Simulation summary

Q: What does PBEsol give for Pt3Pd3Ag3In2Ga in Cmm2?
A: The longitudinal acoustic velocity (polycrystalline average) is 4.133 km/s, the aggregate shear-wave velocity VS is 1.885 km/s and the Debye temperature derived from elastic moduli is 251.5 K.

Task: estimate the PBEsol result for Ca4Zn4SiGe3 in Imm2.
Answer: longitudinal acoustic velocity (polycrystalline average) 5.075 km/s, aggregate shear-wave velocity VS 3.138 km/s and Debye temperature derived from elastic moduli 374.6 K

Task: estimate the PBEsol result for Zn3HgSSeTe2 in Cm.
Answer: longitudinal acoustic velocity (polycrystalline average) 3.733 km/s, aggregate shear-wave velocity VS 1.919 km/s and Debye temperature derived from elastic moduli 217.0 K

Q: What does PBEsol give for In3AlSb3As in Pmm2?
A: The longitudinal acoustic velocity (polycrystalline average) is 3.833 km/s, the aggregate shear-wave velocity VS is 2.092 km/s and the Debye temperature derived from elastic moduli is 220.3 K.

Q: What does PBEsol give for aluminum nitride (AlN) in R3m?
A: The longitudinal acoustic velocity (polycrystalline average) is 10.55 km/s, the aggregate shear-wave velocity VS is 6.072 km/s and the Debye temperature derived from elastic moduli is 917.0 K.
Experimentally, AlN (P63mc) has a longitudinal speed of sound of 11 km/s. Experimentally, AlN (wurtzite, P63mc) has a transverse speed of sound of 6333 m/s, or 6.333 km/s and a Debye temperature of 1150 K.

Task: estimate the PET-OMat-S (machine-learned potential) result for Ag3VTe4 in P-43m.
Answer: longitudinal acoustic velocity (polycrystalline average) 2.569 km/s, aggregate shear-wave velocity VS 1.551 km/s and Debye temperature derived from elastic moduli 156.8 K

Q: What does PET-OMAD-S (machine-learned potential) give for L12 NbZn3 in Pm-3m?
A: The longitudinal acoustic velocity (polycrystalline average) is 5.268 km/s, the aggregate shear-wave velocity VS is 2.935 km/s and the Debye temperature derived from elastic moduli is 398.3 K.

Q: What does PET-OMAD-S (machine-learned potential) give for calcium copper silicide (Ca2CuSi) in Fm-3m?
A: The longitudinal acoustic velocity (polycrystalline average) is 4.863 km/s, the aggregate shear-wave velocity VS is 2.581 km/s and the Debye temperature derived from elastic moduli is 308.8 K.

Task: estimate the PBEsol result for BaSr2Pb3Se5S in P1.
Answer: longitudinal acoustic velocity (polycrystalline average) 3.636 km/s, aggregate shear-wave velocity VS 2.041 km/s and Debye temperature derived from elastic moduli 218.5 K

Task: estimate the PBEsol result for AuAlSeS in P2.
Answer: longitudinal acoustic velocity (polycrystalline average) 4.027 km/s, aggregate shear-wave velocity VS 2.070 km/s and Debye temperature derived from elastic moduli 254.7 K

Q: What does PBEsol give for intermetallic Y2Cu2Zn in Immm?
A: The longitudinal acoustic velocity (polycrystalline average) is 4.232 km/s, the aggregate shear-wave velocity VS is 1.986 km/s and the Debye temperature derived from elastic moduli is 249.7 K.

Task: estimate the PBEsol result for MgBe2ZnSe2S2 in P2.
Answer: longitudinal acoustic velocity (polycrystalline average) 5.669 km/s, aggregate shear-wave velocity VS 3.046 km/s and Debye temperature derived from elastic moduli 381.1 K